Calculated properties

According to HSE06 hybrid DFT, a defect pair of carbon at the nitrogen position and an oxygen monovacancy (C_N–V_O) in sinoite (Si2N2O) (charge +2, spin 1/2, about C1 symmetry, nucleus: N with 3 Si at 1.71 to 1.74 Å, 2.84 Å from the atom with the most spin) has an isotropic ¹⁴N hyperfine coupling a of 6.52 MHz, an axial ¹⁴N hyperfine coupling b (A∥ = a + 2b) of 1.66 MHz, a quadrupole coupling eQVzz/h of ¹⁴N of -2.14 MHz, a field-gradient asymmetry η of 0.06, a net spin on the atom (in its Voronoi cell) of 0.030 electrons and a net s spin on the atom (in its PAW sphere) of 0.003 electrons. At the PBEsol on HSE06 geometries level, a defect pair of germanium at the gallium position and a gallium monovacancy (Ge_Ga–V_Ga) in GaN (charge +1, spin 3/2, about C1 symmetry, nucleus: N with 3 Ga at 1.93 to 1.94 Å, with the most spin) (remark: the ground state is unsure) shows an isotropic ¹⁴N hyperfine coupling a of 7.94 MHz, an axial ¹⁴N hyperfine coupling b (A∥ = a + 2b) of 10.4 MHz, a quadrupole coupling eQVzz/h of ¹⁴N of 2.90 MHz and a net spin on the atom (in its Voronoi cell) of 0.704 electrons.